{"formula": "H in W (c_Ti = 8 ppm, T = 280 °C)", "xc": "LDA", "migration barrier ΔEm [eV]": 0.152, "binding energy to the trap [eV]": 0.299, "log10 of the effective diffusion coefficient in m² s⁻¹": -8.444, "log₁₀[Φ/(mol m⁻¹ s⁻¹ Pa^(−1/2))]": -15.01}